| Compound | Space group | System | Method | Remark | Enthalpy of formation [eV per atom] |
|---|---|---|---|---|---|
| orthorhombic Nb2Ru2CN | Imma | - | r2SCAN | - | -0.54 |
| Zr3NbTe8 | R-3m | sheet, 1 layer | HSE06+D3(BJ) | doubtful: it includes the strain energy of another functional's geometry | -0.66 |
| V3Ru2 | P4/mmm | - | r2SCAN | - | -0.31 |
| rhombohedral ordered Ta0.5Nb0.5C | R3m | - | PBEsol | - | -0.66 |
| monoclinic BaMg3Ga2 | C2/m | - | MS1 | doubtful: it includes the strain energy of another functional's geometry | -0.28 |
| YPtAl | Pnma | - | vdW-DF2 | doubtful: it includes the strain energy of another functional's geometry | -1.17 |
| orthorhombic NaAg3ZrSe2S2 | Cmm2 | - | GAM | - | -0.58 |
| orthorhombic PdCu5 | Cmmm | - | HSE06 | doubtful: it includes the strain energy of another functional's geometry | -0.10 |
| tetragonal FeGaAl | I4mm | - | r2SCAN | - | -0.09 |
| monoclinic VHf2Se4S2 | C2/m | - | HSE06 | doubtful: it includes the strain energy of another functional's geometry | -1.34 |
| tetragonal Zr4Cu4Si3GeAs4 | I-42m | - | SOGGA | - | -0.72 |
| monoclinic CoIrRu16 | C2/m | - | PBEsol | - | 0.10 |
| tetragonal Ag2AlBO4 | I-4 | - | HSE06 | - | -1.76 |
| orthorhombic MgCd2SSe2 | Cmc21 | - | MACE-MPA-0+D3(BJ) (machine-learned potential) | - | -0.86 |
| InGaAl6N8 | P3m1 | - | LDA | doubtful: it includes the strain energy of another functional's geometry | -1.33 |
| tetragonal CaMn4Ge6 | I-42m | - | r2SCAN | doubtful | -0.05 |
| cubic Ba2PoMnO6 | Fm-3m | - | vdW-DF-C09 | not the ground state; doubtful: it includes the strain energy of another functional's geometry | -2.31 |
| monoclinic Hf2Nb2CN3 | P2/m | - | HSE06 | doubtful: it includes the strain energy of another functional's geometry | -1.24 |
| Ba2MgP2 | Cmc21 | - | HSE06 | - | -1.14 |
| Cs3KHf4Te8 | R3m | - | LDA | doubtful: it includes the strain energy of another functional's geometry | -0.89 |
| trigonal TlCdSbBr6 | P312 | - | r2SCAN | - | -0.99 |
| orthorhombic Cd2HgSeTe2 | Cmc21 | - | PBEsol+D3 | doubtful: it includes the strain energy of another functional's geometry | -0.26 |
| triclinic Ge4Se5O3 | P1 | - | MACE-MPA-0 (machine-learned potential) | - | -0.73 |
| monoclinic MgHgCd6S4Se4 | Pm | - | WC | doubtful: it includes the strain energy of another functional's geometry | -0.65 |
| monoclinic Mg3Au2In3Ge | Cm | - | LDA | doubtful: it includes the strain energy of another functional's geometry | -0.25 |
| hexagonal Au3Ag3Ga | P63/m | - | PET-OMat-S (machine-learned potential) | - | -0.07 |
| rhombohedral Ba6Ga5N | R-3c | - | PBEsol | - | -0.51 |
| In3GaSe4 | - | sheet | SevenNet-l3i5+D3(BJ) (machine-learned potential) | - | -0.43 |
| hexagonal Mg6MnGa2 | P-62m | - | MS1 | not the ground state; doubtful: it includes the strain energy of another functional's geometry | -0.02 |
| trigonal Co3Pd5Ni2 | P3m1 | - | WC | doubtful: it includes the strain energy of another functional's geometry | 0.08 |
| monoclinic ZnSnPSb | Cc | - | vdW-DF-cx | doubtful: it includes the strain energy of another functional's geometry | -0.07 |
| orthorhombic Ru5Ir6Co | Immm | - | r2SCAN | - | -0.01 |